{"compound": "amorphous In-Zn oxide (In:Zn = 1:3)", "system": "Zn atom (neighbours O at 1.94, 1.95, 2.03 and 2.04 Å; H at 1.85 Å; nearest metal In at 2.85 Å; 1.85 Å from the defect) at interstitial H (charge 0; as H on metal; nearest metals Zn at 1.8 Å, Zn at 2.0 Å, In at 2.3 Å, In at 3.0 Å and Zn at 3.1 Å)", "method": "r²SCAN", "remark": "a learned potential made the glass; the structure isn't a minimum in HSE06; the isotropic part lacks core polarization; this form is never the stable one in HSE06", "isotropic HFCC of ⁶⁷Zn [MHz]": -42.6, "zinc-67 principal hyperfine parameter A of smallest magnitude [MHz]": -35.1, "principal ⁶⁷Zn HFCC (middle in magnitude) [MHz]": -39.4, "largest-magnitude principal value of the ⁶⁷Zn hyperfine tensor [MHz]": -53.2}
{"compound": "a-InGaZnO (In:Ga:Zn = 1:2:1)", "system": "Zn atom (neighbours O at 1.94, 1.97, 2.01 and 2.05 Å; nearest metal In at 2.96 Å; 4.77 Å from the defect) at an O vacancy (charge +1; the missing O was bonded to 1 In, 1 Ga and 1 Zn; nearest metals Ga at 2.0 Å, Zn at 2.0 Å, In at 2.9 Å, Ga at 3.1 Å and Ga at 3.2 Å)", "method": "HSE06 on r²SCAN geometries", "remark": "not checked against measurements; a learned potential made the glass; the isotropic part lacks core polarization; this form is never the stable one in HSE06", "isotropic HFCC of ⁶⁷Zn [MHz]": 10.9, "zinc-67 principal hyperfine parameter A of smallest magnitude [MHz]": 10.3, "principal ⁶⁷Zn HFCC (middle in magnitude) [MHz]": 10.6, "largest-magnitude principal value of the ⁶⁷Zn hyperfine tensor [MHz]": 12.0}
{"compound": "a-InGaZnO (In:Ga:Zn = 5:1:6)", "system": "Zn atom (neighbours O at 1.90, 1.93 and 1.96 Å; nearest metal Zn at 2.97 Å; 1.92 Å from the defect) with the most spin in its sphere at an O vacancy (charge +1; the missing O was bonded to 4 Zn; nearest metals Zn at 1.8 Å, Zn at 1.8 Å, Zn at 1.9 Å, Zn at 2.1 Å and Ga at 3.4 Å)", "method": "r²SCAN", "remark": "not checked against measurements; a learned potential made the glass; it may ionize in a larger cell; the isotropic part lacks core polarization; this form is never the stable one in HSE06", "isotropic HFCC of ⁶⁷Zn [MHz]": 145, "zinc-67 principal hyperfine parameter A of smallest magnitude [MHz]": 135, "principal ⁶⁷Zn HFCC (middle in magnitude) [MHz]": 139, "largest-magnitude principal value of the ⁶⁷Zn hyperfine tensor [MHz]": 160}
{"compound": "amorphous gallium zinc oxide with an atomic Ga:Zn ratio of 1:5", "system": "Zn atom (neighbours O at 1.83, 1.93 and 2.02 Å; nearest metal Zn at 2.80 Å; 3.68 Å from the defect) at an O vacancy holding one H (charge 0; as H on metal; the missing O was bonded to 4 Zn; nearest metals Zn at 1.7 Å, Zn at 2.1 Å, Zn at 2.2 Å, Zn at 2.7 Å and Ga at 3.2 Å)", "method": "r²SCAN", "remark": "not checked against measurements; a learned potential made the glass; it may ionize in a larger cell; the isotropic part lacks core polarization; this form is never the stable one in HSE06", "isotropic HFCC of ⁶⁷Zn [MHz]": 32.5, "zinc-67 principal hyperfine parameter A of smallest magnitude [MHz]": 32.0, "principal ⁶⁷Zn HFCC (middle in magnitude) [MHz]": 32.0, "largest-magnitude principal value of the ⁶⁷Zn hyperfine tensor [MHz]": 33.5}
{"compound": "amorphous InGaZnO4 generated with a cooling rate of 3 K/ps", "system": "Zn atom (neighbours O at 1.92, 1.97, 1.97 and 2.12 Å; nearest metal Ga at 2.84 Å; 5.42 Å from the defect) at an O vacancy holding two H (charge +1; as H2; the missing O was bonded to 1 In, 1 Ga and 1 Zn; nearest metals In at 2.1 Å, Zn at 2.4 Å, Zn at 2.9 Å, Ga at 3.0 Å and Ga at 3.2 Å)", "method": "LAK on r²SCAN geometries", "remark": "not checked against measurements; a learned potential made the glass; it may ionize in a larger cell; the isotropic part lacks core polarization; this form is never the stable one in HSE06", "isotropic HFCC of ⁶⁷Zn [MHz]": 9.8, "zinc-67 principal hyperfine parameter A of smallest magnitude [MHz]": 9.3, "principal ⁶⁷Zn HFCC (middle in magnitude) [MHz]": 9.6, "largest-magnitude principal value of the ⁶⁷Zn hyperfine tensor [MHz]": 10.6}
{"compound": "a-InGaZnO (In:Ga:Zn = 1:1:2)", "system": "Zn atom (neighbours O at 1.97, 2.00, 2.04 and 2.05 Å; H at 2.11 Å; nearest metal Zn at 2.85 Å; 2.11 Å from the defect) at interstitial H (charge 0; as H on metal; nearest metals Zn at 1.6 Å, Zn at 2.1 Å, Zn at 2.8 Å, Zn at 3.2 Å and In at 3.3 Å)", "method": "r²SCAN", "remark": "a learned potential made the glass; the structure isn't a minimum in HSE06; the isotropic part lacks core polarization; this form is never the stable one in HSE06", "isotropic HFCC of ⁶⁷Zn [MHz]": -23.8, "zinc-67 principal hyperfine parameter A of smallest magnitude [MHz]": -20.9, "principal ⁶⁷Zn HFCC (middle in magnitude) [MHz]": -22.0, "largest-magnitude principal value of the ⁶⁷Zn hyperfine tensor [MHz]": -28.5}
{"compound": "amorphous indium zinc oxide with an atomic In:Zn ratio of 2:1", "system": "Zn atom (neighbours O at 1.87, 1.94 and 2.00 Å; nearest metal In at 2.96 Å; 2.36 Å from the defect) at an O vacancy holding one H (charge 0; as H on metal; the missing O was bonded to 3 In; nearest metals In at 1.7 Å, Zn at 2.4 Å, In at 2.5 Å, Zn at 2.5 Å and Zn at 3.2 Å)", "method": "LAK on r²SCAN geometries", "remark": "not checked against measurements; a learned potential made the glass; the structure isn't a minimum in HSE06; it may ionize in a larger cell; the isotropic part lacks core polarization; this form is never the stable one in HSE06", "isotropic HFCC of ⁶⁷Zn [MHz]": -19.3, "zinc-67 principal hyperfine parameter A of smallest magnitude [MHz]": -12.0, "principal ⁶⁷Zn HFCC (middle in magnitude) [MHz]": -20.3, "largest-magnitude principal value of the ⁶⁷Zn hyperfine tensor [MHz]": -25.5}
{"compound": "amorphous Ga-Zn oxide (Ga:Zn = 1:2)", "system": "Zn atom (neighbours O at 1.85, 1.87 and 1.99 Å; nearest metal Zn at 3.08 Å; 4.14 Å from the defect) at an O vacancy (charge +1; the missing O was bonded to 4 Zn; nearest metals Zn at 1.8 Å, Zn at 2.2 Å, Zn at 2.2 Å, Zn at 2.5 Å and Zn at 3.3 Å)", "method": "HSE06 on r²SCAN geometries", "remark": "not checked against measurements; a learned potential made the glass; it may ionize in a larger cell; the isotropic part lacks core polarization; this form is never the stable one in HSE06", "isotropic HFCC of ⁶⁷Zn [MHz]": 19.9, "zinc-67 principal hyperfine parameter A of smallest magnitude [MHz]": 19.3, "principal ⁶⁷Zn HFCC (middle in magnitude) [MHz]": 19.7, "largest-magnitude principal value of the ⁶⁷Zn hyperfine tensor [MHz]": 20.6}